Computed values

When Co6AgAl2 (space group Fmmm) is calculated with HSE12s, the theoretical energy band gap is 0.00 eV.

We ran HSE06 on the Mn-Ga compound Mn2Ga5 (space group P4/mbm) (biaxially strained by +3.6% in the (110) plane) and found that its theoretical energy band gap is 0.00 eV.

When In2AgP (indium silver phosphide) (space group Cmcm) is calculated with PBEsol, the theoretical energy band gap is 0.00 eV.

We ran HSE06 on Rb2FeF5 (rubidium iron fluoride) (space group P4/mmm) and found that its cell length a is 6.308 Å, its lattice parameter c is 3.966 Å, its density ρ is 3.386 g cm⁻³ and its average distance from each atom to its closest neighbor is 2.195 Å.

When the Nb-Pt-Zn compound NbPt5Zn2 (space group I4/mmm) is calculated with PET-OMAD-S (machine-learned potential), the V/N is 14.7 Å³/atom.

When As4N6O (space group Pnnm) is calculated with PBEsol, the formation energy from the elements is 0.46 eV/atom.

When Co2PtPd (space group P4/mmm) (spins alternating (100) planes) is calculated with HSE06, the DOS near EF (about ±0.4 eV) is 0.317 states/eV per atom and the maximum local spin moment is 2.447 μB.

We ran vdW-DF on Sr2AuO2I (space group R-3m) (remark: doubtful) and found that its effective mass of electrons is 0.60 m0.

We ran N12 on Ag2InF5 (silver indium fluoride) (space group Cmcm) (remark: doubtful) and found that its hole eff. mass (directional harmonic avg.) is 3.884 m0.

We ran PBEsol on ordered HgMnS0.5Te1.5 (space group Pmmm) and found that its magnetization M is 1.18 μB/atom.

When ordered In0.5Ga0.5As (space group P3m1) is calculated with r2SCAN (remark: doubtful: the gap is so narrow that the bands may be crossed or inverted), the theoretical energy band gap is 0.13 eV. Experiment gives In0.5Ga0.5As (alloy, F-43m) a band gap of 0.75 eV.

When Cd7STe6 (space group I-4m2) is calculated with PET-OMat-S (machine-learned potential), the formation energy from the elements is -0.47 eV/atom.